Calculations on N on C's site next to a vacancy of C in C (space group Fd-3m) (charge 0, spin 1/2, about Cs symmetry, nucleus: C with 4 C at 1.53 to 1.55 Å, 2.42 Å from the atom with the most spin, mean of 2 alike, the higher in isotropic coupling's size of 2 such) with HSE06 hybrid DFT (remark: may be spin-contaminated) yield a ¹³C Fermi contact term a of 33.8 MHz, an axial component b of the carbon-13 hyperfine tensor (A∥ = a + 2b) of 4.89 MHz, an atomic spin population (Voronoi partitioning) of 0.038 electrons, an integrated s spin density inside the atomic PAW sphere of 0.005 electrons and a local p-channel spin population (PAW-sphere projection) of 0.025 electrons.